Crystal & Symmetry & Case & Functional & Remark & Result \\
\hline
CdPb2Zn2Se5 & R3m & - & SevenNet-l3i5 (machine-learned potential) & without LO-TO splitting & maximum zone-center phonon frequency (no LO-TO splitting) 188 cm^-1 \\
strontium indium phosphide (SrIn2P2) & R-3m & - & HSE06 hybrid DFT & - & lowest ω_opt(Γ) (< 0 if imaginary) 63.25 cm^-1 \\
copper titanium arsenide (CuTi2As3) & P-4m2 & - & DFT-LDA & - & volume per atom 15.3 Å^3/atom \\
ordered Sn0.5Si0.5O2 & I-4 & (001) biaxial strain, ε = +1.5% & GAM & - & volume per atom 18.7 Å^3/atom \\
magnesium gold gallium selenide (MgAuGaSe3) & Cm & keeping the MgAgGaSe3 lattice & HISS & - & calculated direct gap E_g,dir 1.104 eV \\
MoNb2Ru3 intermetallic & P4/mmm & - & BEEF-vdW & - & volume per atom 15.7 Å^3/atom \\
Pb3ZnSeTe3 & Pm & - & MACE-MPA-0 (machine-learned potential) & - & lowest ω_opt(Γ) (< 0 if imaginary) 25.43 cm^-1 \\
AuInAg2 intermetallic & P4/mmm & keeping the AuInSn2 lattice & r2SCAN meta-GGA & - & mean nearest-neighbour distance 3.025 Å; ⟨d⟩ from the Ag site to its 13 NNs 3.278 Å \\
A15 Mo3Ge & Pm-3n & - & DFT (PBEsol) & - & N(E) within ~0.4 eV of E_F 0.480 states/eV per atom \\
Cu3AsSe4 & I-42m & +1.6% uniaxial deformation along [001], cell otherwise fixed & PBEsol+SOC & - & N(E) within ~0.2 eV of E_F 0.329 states/eV per atom \\
ordered Mg0.8Zn0.2S0.8Te0.2 & I-4 & - & HSE06 hybrid DFT & - & volume per atom 23.9 Å^3/atom \\
WMo2Se2Te4 & P3m1 & (0001) biaxial strain, ε = +2% & r2SCAN+rVV10 & - & a-axis lattice constant 3.520 Å; lattice parameter c 21.31 Å; volumetric mass density 7.583 g/cm³; mean nearest-neighbour distance 2.672 Å; distance from tellurium to the closest atom in its first coordination shell 2.716 Å; longest center-to-vertex distance in the Te coordination polyhedron 2.717 Å \\
CaLaNS & R3m & - & DFT (PBEsol) & - & C33 145.0 GPa; C44 47.82 GPa; Poisson's ratio (Hill) 0.298; polycrystalline longitudinal sound velocity 5.485 km s⁻¹; speed of sound (shear waves, polycrystal) 2.944 km s⁻¹; elastic Debye temperature θ_D 359.9 K \\
TiNb2Al9 intermetallic & Fmmm & - & r2SCAN meta-GGA & - & volume per atom 15.7 Å^3/atom \\
strontium magnesium hydride (SrMg2H6) & P4/mmm & under 12 GPa & r2SCAN meta-GGA & - & a-axis lattice constant 3.514 Å; lattice parameter c 7.609 Å; volumetric mass density 2.514 g/cm³; mean nearest-neighbour distance 1.873 Å; distance from strontium to the closest atom in its first coordination shell 2.406 Å; longest center-to-vertex distance in the Sr coordination polyhedron 2.485 Å \\
RhTi3 intermetallic & Pm-3m & - & DFT (PBEsol) & - & volume per atom 15.4 Å^3/atom \\
ZnC4H4Se2S2 & C2 & - & HSE06 hybrid DFT & doubtful: it includes the strain energy of another functional's geometry & mixing energy relative to ZnC4H4S4 and ZnC4H4Se4 in the C2 structure 2.562 meV atom⁻¹ \\
ZrRuAg2 intermetallic & P4/mmm & - & OFR2 & doubtful: it includes the strain energy of another functional's geometry & enthalpy of formation -0.12 eV per atom \\
nickel molybdenum oxide (NiMoO3) & R-3 & - & PET-OMat-S (machine-learned potential) & doubtful: it relaxed to a cell whose proportions differ from the given one's by over 8%; without LO-TO splitting & maximum zone-center phonon frequency (no LO-TO splitting) 605 cm^-1 \\
ordered PdAl0.5Ga0.5 & P4/mmm & - & MS-PBEl & doubtful & mixing energy relative to PdAl and PdGa in the Pm-3m structure 0.722 meV atom⁻¹ \\
strontium gallium oxide (Sr3GaO) & Pm-3m & - & WC & - & N(E) within ~0.2 eV of E_F 1.001 states/eV per atom \\
GaAs & P63/mmc & - & r2SCAN meta-GGA & doubtful & average Fermi velocity 7.697 10⁵ m/s \\
BeZnCdTe3 & Cc & - & SCAN+rVV10 & doubtful: it includes the strain energy of another functional's geometry & enthalpy of formation -0.42 eV per atom \\
calcium titanium oxide (CaTi2O5) & C2 & - & DFT (PBEsol) & - & average electron effective mass 1.24 m_0 \\
Hf3Te5Se & R3 & keeping the Ti3Te5Se lattice & rev-vdW-DF2 & - & N(E) within ~0.2 eV of E_F 0.324 states/eV per atom \\
Na2Te (disodium telluride) & Fm-3m & - & EV93 & - & calculated E_gap 2.80 eV \\
ordered CuIn0.5Al0.5Te2 & I-42m & - & DFT (PBEsol) & - & enthalpy of formation -0.25 eV per atom \\
CaZnGe & Cmcm & - & PET-OMat-S (machine-learned potential) & - & maximum phonon frequency at Γ (simulation cell) 223.0 cm^-1 \\
ordered Mg0.4Cd0.2Zn0.4S & I-4m2 & - & PET-OMAD-S (machine-learned potential) & - & volume per atom 21.6 Å^3/atom \\
titanium bismuth antimonide (Ti2BiSb3) & Fmm2 & - & HSE06 hybrid DFT & - & volume per atom 21.8 Å^3/atom \\
Ti4Zn intermetallic & I4/mmm & - & r2SCAN+SOC & - & calculated E_gap 0.00 eV \\
cesium iridium sulfide (CsIrS2) & P-3m1 & - & r2SCAN meta-GGA & - & volume per atom 22.8 Å^3/atom \\